According to PBE0-D3(BJ)//ωB97X-D3(BJ), the gas-phase dissociative electron attachment e⁻ + LaEt2(NH2) → LaEt2⁻ (rearranged) + NH2 (remark: not checked against measurements) has a thermochemical onset at 0 K of 3.43 eV.
According to r²SCAN-D4//ωB97X-D3(BJ), the gas-phase ion-pair formation e⁻ + Se(NHMe)(NEtMe) → Se(NHMe)⁻ + NEtMe⁺ (rearranged) + e⁻ (remark: not checked against measurements) has a thermochemical onset at 0 K of 5.69 eV.
At the r²SCAN-D4//ωB97X-D3(BJ) level, the gas-phase dissociative electron attachment e⁻ + Nb(O)H(OiPr)2 → Nb(O)H(OiPr)⁻ + OiPr (remark: not checked against measurements; a ground state's spin is unsure) shows a thermochemical onset at 0 K of 3.74 eV.
At the CCSD(T)//ωB97X-D3(BJ) level, the gas-phase reaction e + MnBr(CO)3 → Mn(CO)3 + Br⁺ + 2e (remark: not checked against measurements; some of this molecule's thresholds have a large triples correction; spin-contaminated) shows a thermochemical onset at 0 K of 15.66 eV.
At the PBE0-D3(BJ)//ωB97X-D3(BJ) level, the gas-phase dissociative electron attachment e⁻ + V(NtBu)F3 → V(NtBu)F2 + F⁻ (remark: not checked against measurements; the double hybrid and the other functionals disagree) shows a thermochemical onset at 0 K of 1.71 eV.
According to B2GP-PLYP-D3(BJ)//ωB97X-D3(BJ), the gas-phase dissociative ionization e⁻ + Fe(CO)4(NMe3) → Fe(CO)4 + NMe3⁺ + 2 e⁻ (remark: not checked against measurements; the double hybrid and the other functionals disagree; a ground state's spin is unsure; spin-contaminated) has a thermochemical onset at 0 K of 10.21 eV.
According to ωB97M-V//ωB97X-D3(BJ), the gas-phase ion-pair formation e⁻ + BCl2(NMe2) → BCl2⁻ + NMe2⁺ (rearranged) + e⁻ (remark: not checked against measurements) has a thermochemical onset at 0 K of 9.75 eV.
At the PBE0-D3(BJ)//ωB97X-D3(BJ) level, the gas-phase ion-pair formation e⁻ + P(NEtMe)2(OH) → P(NEtMe)2⁺ + OH⁻ + e⁻ (remark: not checked against measurements) shows a thermochemical onset at 0 K of 7.81 eV.
At the ωB97M-V//ωB97X-D3(BJ) level, the gas-phase ion-pair formation e⁻ + Ru(CO)2(tBu-dad) → Ru(CO)(tBu-dad)⁻ + CO⁺ + e⁻ (tBu-dad: 1,4-di-tert-butyl-1,4-diazabutadiene) (remark: not checked against measurements; a ground state's spin is unsure) shows a thermochemical onset at 0 K of 15.10 eV.
According to PBE0-D3(BJ)//ωB97X-D3(BJ), the gas-phase ion-pair formation e⁻ + SbMe2(OiPr) → SbMe(OiPr)⁺ + CH3⁻ + e⁻ (remark: not checked against measurements) has a thermochemical onset at 0 K of 9.55 eV.
At the B2GP-PLYP-D3(BJ)//ωB97X-D3(BJ) level, the gas-phase dissociative electron attachment e⁻ + Zr(GeH3)(NMe2)3 → Zr(GeH3)(NMe2)2 + NMe2⁻ (remark: not checked against measurements) shows a thermochemical onset at 0 K of 3.71 eV.
According to r²SCAN-D4//ωB97X-D3(BJ), the gas-phase dissociative ionization e⁻ + Mg(OH)(dmap) → Mg(OH)⁺ + dmap + 2 e⁻ (dmap: 1-dimethylamino-2-propoxo) (remark: not checked against measurements) has a thermochemical onset at 0 K of 11.91 eV.